Calculated properties

Compound, Space group, Functional, Total magnetic moment per atom [μB per atom]
Ruddlesden-Popper Sr2SnO4, I4/mmm, B3LYP, 0.00
monoclinic Tl2HfS3, P2_1/m, r2SCAN, 0.00
triclinic K2SnH2S3, P1, r2SCAN, 0.00
cubic MgPdTe, F-43m, r2SCAN, 0.00
KPdH2, P4/mmm, r2SCAN, 0.00
In(NO3)2F, C2/m, r²SCAN+rVV10, 0.00
tetragonal ZnI2, I-42d, r²SCAN+rVV10, 0.00
tetragonal Zr2Ag, I4/mmm, r2SCAN, 0.00
monoclinic ICl, P2_1/c, r²SCAN+D4, 0.00
orthorhombic PtZnGe, Pnma, PBEsol, 0.00
AgHg2AsBr2, I-42d, r²SCAN+rVV10, 0.00
rhombohedral K3PS3, R3m, r2SCAN, 0.00